| formula | symmetry | system | theory | remark | result |
|---|---|---|---|---|---|
| the gas-phase protolysis RhCl3 + HBr → RhBrCl2 + HCl | - | - | PBE0-D3(BJ)//ωB97X-D3(BJ) | the same calculation in ωB97M-V missed its lab check on activation energies; the saddle lies below the separated products; a ground state's spin is unsure | H(TS) − H(separated reactants) at 298 K on the singlet (S = 0) surface -34.3 kJ mol⁻¹ |
| reaction Ti(N(CH3)2)3(Cp)* → Ti(CH3NCH2)(N(CH3)2)2(Cp)* + H* on N/Ti-terminated TiN(100) | - | - | rev-vdW-DF2 | the barrier may be too low, as DFT didn't follow the whole path | length of the breaking C-H bond in the transition state 1.50 angstrom; absolute value of the transition-state imaginary frequency, frozen slab 1065 cm-1; q_Bader(ads) at the TS -0.66 e; zero-point energy correction to the forward activation energy -0.14 eV |
| gas-phase reaction between TaCl5 and SiHCl yielding the insertion product Ta(SiHCl2)Cl4 | - | - | PW6B95-D3(BJ)//ωB97X-D3(BJ) | the same calculation in ωB97M-V missed its lab check on transition metals' reaction enthalpies; an atom bridges the metal and another atom in the product | ΔH of reaction at 298 K -172.8 kJ mol⁻¹ |
| additional zinc atom in the amorphous Na2Si2O5 matrix | - | charge +2, mean over cells | r2SCAN | a learned potential made the glass | Bader charge of Zn at the migration saddle point 1.38 e; transition-state total magnetic moment for migration 0.0 μB; closest-atom distance from Zn in the transition-state configuration for migration 1.89 angstrom; E_strain(TS) of the amorphous host, migration 4.21 eV |
| AlTi2N | P63/mmc | beryllium dopant on a nitrogen site | RPBE on r2SCAN geometries | not checked against measurements | solution energy of Be relative to bulk Be and N2 4.83 eV |
| dissociation of adsorbed CH3N(CH3)CH2CH into CH3N(CH3)CHCH* and H* on Al-terminated NiAl(100) | - | - | optB88-vdW//rev-vdW-DF2 | not checked against measurements | ΔE_rxn (species adsorbed separately) -0.42 eV |
| CH2 adsorbed on Si-terminated IrSi(011) (axes b < a < c) precovered with 8.9 CH3 per nm² | - | 1.57 nm² cell | RPBE//rev-vdW-DF2 | the same calculation in rev-vdW-DF2 missed its lab check on clean surfaces; the layer has a lower arrangement that the search missed | ΔE_f [CH4(g)/H2(g) reference] 1.78 eV; change in E_ads with respect to the pristine surface (positive = less strongly bound) 0.61 eV |
| bixbyite indium oxide | - | hafnium-zinc pair (Hf_{In}–Zn_{In}), charge 0, on the In site with 6 O at 2.13 to 2.23 Å and the In site with 6 O at 2.18 Å, atom: O with 1 Hf at 2.12 Å, 2 In at 2.13 to 2.19 Å and 1 Zn at 2.24 Å, 2.1 Å from the defect | PBEsol ΔSCF on r2SCAN geometries | such values missed their lab check | ΔBE(O 1s) vs. defect-free bulk -0.10 eV |